With PET-OMat-S (machine-learned potential), we obtain for LiAgSnSbAs in Pmm2 a V/N of 26.1 Å³/atom. With PW91+U, we obtain for calcite-type iron borate in R-3c a largest single-site spin moment (m_max) of 4.247 Bohr magnetons. Experimentally, it has an ordered moment of 4.7 μB (for Fe, 77 K). With DFT-PBE, we obtain for anatase-type zirconia a formation energy of -3.43 eV/atom. When ZrO2 (phase not stated) is measured, the formation enthalpy is -3.732 eV/atom (298 K). With DFT-PBEsol, we obtain for HfZrTi2O8 in Pm a relative permittivity ε_r (electronic contribution, averaged over directions) of 3.654 and a n_avg (long-wavelength limit, mean over directions) of 1.911. Calculations on the (001) surface of Co2Si in Pnma (3.5 Å film) with DFT-PBEsol yield a near-Fermi-level density of states (DOS, window half-width ≈ 0.2 eV) of 1.106 states/eV per atom, a spin polarization around the Fermi energy of -64.90 % and a largest single-site spin moment (m_max) of 1.083 Bohr magnetons. With DFT-r2SCAN, we obtain for BaPI in Cc a theoretical energy band gap of 0.56 eV. Calculations on the KAgBr2 (10-10) surface in P-3m1 (7.3 Å film) with PW91 yield a VBM depth below vacuum of 5.52 eV. With rev-vdW-DF2, we obtain for a sheet of rhombohedral GeSe in R3m (2 layers) an electron effective mass of 0.32 mₑ. With DFT-PBEsol, we obtain for an isolated sheet of MnP2GeSe6 a VBM depth below vacuum of 4.93 eV. Calculations on a (100) film of RuCoSi2 (about 9 Å thick, with Pd for the outermost Ru) with DFT-PBE yield an E_vac − E_F of 4.58 eV. With DFT-PBE, we obtain for Ba2SrCaTi4O12 in I4/mmm (remark: doubtful: the cell and its end members may not have kept one structure) a formation energy referenced to the P4/mmm phases of BaSrTi2O6 and BaCaTi2O6 of 0.427 meV per atom. With HSE06@PBE, we obtain for the (110) face of hafnon (hafnium silicate) (4.7 Å film) a theoretical smallest valence-to-conduction band gap at the same k-point of 5.702 eV. With DFT-PBE, we obtain for the HgZnSe2 (11-20) surface in P3m1 (8.3 Å film) a theoretical energy band gap of 1.31 eV. With DFT-PBEsol, we obtain for a neutral interstitial Li atom in Cu4NH in P-42m (under +1.2% of biaxial strain in the (001) plane, 24-atom cell, from the pure elements) a formation energy E_f of -0.60 eV. Calculations on the L10 PdNi (110) surface in P4/mmm (11.3 Å film) with MACE-MPA-0 (machine-learned potential) yield a surface energy γ of 1.80 J m-2. Calculations on a (110) slab of Mn2PdNi (about 8 Å thick (on the ordered crystal's own axes), with Cr for the outermost Mn) with DFT-r2SCAN yield an E_vac − E_F of 4.37 eV. With PET-OMat-S (machine-learned potential), we obtain for Ta4CP3 in Pm-3m a bulk elastic modulus of 188 GPa. With DFT-PBE, we obtain for V2C (divanadium carbide) in P-3m1 a near-Fermi-level density of states (DOS, window half-width ≈ 0.2 eV) of 0.505 states/eV per atom and an average electron speed at the Fermi level of 2.252 10⁵ m/s. With PBE+D3(BJ), we obtain for neutral S on the Se site (site 4 of 5) in Ti2ZrSSe5 in P3m1 (36-atom cell) an average nearest-neighbor outward relaxation at the defect site of -0.041 angstrom and a largest host-atom relaxation distance of 0.041 angstrom. With MACE-MPA-0 (machine-learned potential), we obtain for BaSrTi2O6 (BST50) in P4/mmm a V/N of 12.7 Å³/atom. Calculations on the Cu3Sn (0001) surface in P63/mmc (6.5 Å film) with WC yield an E_vac − E_F of 4.56 eV. Calculations on Sr3TiMoO8 in R3m with DFT-PBE yield a harmonic mean of the directional hole effective masses of 1.575 mₑ. Calculations on the TiTaRu2 (110) surface in P4/mmm (6.5 Å film) with DFT-r2SCAN yield an E_vac − E_F of 4.63 eV. With DFT-PBE, we obtain for In2NP in P3m1 a lattice parameter a of 3.879 angstrom, a lattice parameter c of 6.443 angstrom, a theoretical density of 5.432 g cm⁻³, an average distance from each atom to its closest neighbor of 2.296 angstrom and a minimum nearest-neighbour distance of 2.192 angstrom. With r²SCAN+rVV10, we obtain for In substituting for W in WMoS3Te in P3m1 (1 in 4) (remark: doubtful: it includes the strain energy of another functional's geometry) a substitutional energy of 4.15 eV. Calculations on a neutral Si-on-C antisite (site 3 of 4) in C2Si in P3m1 (under -1.2% of biaxial strain in the (0001) plane ({111} on the underlying cubic axes), 24-atom cell, Si-rich) with PET-MAD-S 1.6 (machine-learned potential) yield a formation energy E_f of 6.59 eV. Calculations on a sheet of HfSnS3Se in Cm (1 layer) with PBE+D3(BJ) (remark: doubtful) yield an electron affinity (EA) of 6.10 eV. With DFT-PBE, we obtain for C substituting for B in LiRhB2 in P-6m2 (1 in 12) (remark: doubtful: the average over energy may be far from the value at the Fermi level itself, and can even change the other way) a near-Fermi-level density of states (DOS, window half-width ≈ 0.4 eV) of 0.367 states/eV per atom. Calculations on a neutral interstitial O atom in HfZr2TiSi4 in Pm (32-atom cell) with DFT-PBEsol yield a near-Fermi-level density of states (DOS, window half-width ≈ 0.4 eV) of 0.377 states/eV per atom. With DFT-PBE, we obtain for a neutral Ge vacancy in Ge2SiC in P-4m2 (32-atom cell) a near-Fermi-level density of states (DOS, window half-width ≈ 0.4 eV) of 0.193 states/eV per atom. With PET-OMAD-S (machine-learned potential), we obtain for the Hf2Zr2CN3 (11-20) surface in R3m (4.8 Å film) a surface energy γ of 3.19 J m-2. Calculations on a neutral O interstitial in Mo in Im-3m (54-atom cell) with optB88-vdW yield a near-Fermi-level density of states (DOS, window half-width ≈ 0.4 eV) of 0.659 states/eV per atom.